r2SCAN meta-GGA run on Au4Sn2BiSb (I4/mmm, no. 139) finished: width of the energy range where the principal components of Re ε differ in sign = 0.00 eV, average interband ε₂ between 800 and 2500 nm = 36
r2SCAN meta-GGA run on SrAgAu (P-6m2, no. 187) finished: width of the energy range where the principal components of Re ε differ in sign = 0.00 eV, average interband ε₂ between 800 and 2500 nm = 15
r2SCAN meta-GGA run on Sr4Ag2N (I4/mmm) finished: width of the energy range where the principal components of Re ε differ in sign = 0.00 eV, average interband ε₂ between 800 and 2500 nm = 18
r2SCAN meta-GGA run on La2Rh4Ge3P (P-4m2, no. 115) finished: width of the energy range where the principal components of Re ε differ in sign = 0.00 eV, average interband ε₂ between 800 and 2500 nm = 34